Simulation summary

r2SCAN+rVV10 run on Fm-3m ZrO2(110) on Im-3m Mo(110) (remark: this method missed its lab check) finished: bulk static ε_r of the film material along the surface normal = 37.8, clamped-ion bulk permittivity of the film material in the film thickness direction = 5.33
r2SCAN+rVV10 run on cubic CuBr(110)/tetragonal Ga2AsP(100) [zincblende (110)], fit 3 (remark: this method missed its lab check) finished: VBM of CuBr relative to Ga2AsP = 0.30 eV, CBM of CuBr relative to Ga2AsP = -0.23 eV
r2SCAN+rVV10 with HSE06 band edges run on cubic Si(110)/tetragonal SrCu2O2(100) finished: VBM of Si relative to SrCu2O2 = 1.02 eV, CBM of Si relative to SrCu2O2 = -0.96 eV
r²SCAN run on Zn in place of Ge or Si at the interface of Si0.5Ge0.5 on Ge(001), 0.78×10¹⁴ per cm² (remark: the alloy is an ordered stand-in) finished: interfacial segregation energy (Ge bulk reference) = 0.07 eV, energy of segregation to the interface from within Si0.5Ge0.5 = -0.31 eV
r2SCAN+rVV10 run on hexagonal Sc5Si3(10-10)/cubic KZnF3(110) interface (remark: this method failed a lab check: work of separation) finished: work per unit area to separate the interface into two free surfaces = 2.14 J/m^2
r2SCAN+rVV10 with HSE06 band edges run on pyrite-type PdSb2(110)/orthorhombic RbO(011) contact (remark: this method failed a lab check: a barrier's change between two metals on one substrate) finished: electron barrier height = 2.65 eV, hole barrier height = 0.84 eV
r2SCAN+rVV10 with HSE06 band edges run on NiAl(110) on GeO2(100) (rutile structure) finished: electron barrier height = -0.41 eV
r2SCAN+rVV10 run on W(110) on LaPO4(001) (monazite structure) (remark: this method failed a lab check: a work of adhesion's change between two substrates) finished: reversible work per unit area to separate the interface into two free surfaces = 1.12 J/m^2, work of adhesion (limited to the metal's work of cohesion) = 1.12 J/m^2, Young's contact angle = 135 degrees